{"compound": "reactant complex of the gas-phase protolysis Rh(CH2CHCH2)3 + CH3C(O)OH → Rh(CH2CHCH2)2(CH3C(O)O) + CH3CHCH2", "system": "singlet", "method": "r²SCAN-D4//ωB97X-D3(BJ)", "remark": "not checked against measurements", "relative enthalpy ΔH at 298 K (isolated reactants taken as zero) [kJ mol⁻¹]": -29.8}
{"compound": "product adduct of the vapor-phase abstraction step MoOCl₄ + GeH₃ → MoOCl₃ + GeH₃Cl", "system": "doublet", "method": "PBE0-D3(BJ)//ωB97X-D3(BJ)", "remark": "not checked against measurements", "relative enthalpy ΔH at 298 K (isolated reactants taken as zero) [kJ mol⁻¹]": -245.0}
{"compound": "the product complex of the gas-phase protolysis Ir(acac)(CO)2 + PH3 → Ir(PH2)(CO)2 + Hacac", "system": "singlet; Hacac: acetylacetone (enol), acac: acetylacetonate", "method": "ωB97M-V//ωB97X-D3(BJ)", "remark": "not checked against measurements", "relative enthalpy ΔH at 298 K (isolated reactants taken as zero) [kJ mol⁻¹]": 22.0}
{"compound": "reactant complex of the gas-phase oxygen transfer Mo(EtCp)2 + N2O → MoO(EtCp)2 + N2", "system": "triplet", "method": "PW6B95-D3(BJ)//ωB97X-D3(BJ)", "remark": "not checked against measurements", "relative enthalpy ΔH at 298 K (isolated reactants taken as zero) [kJ mol⁻¹]": -10.4}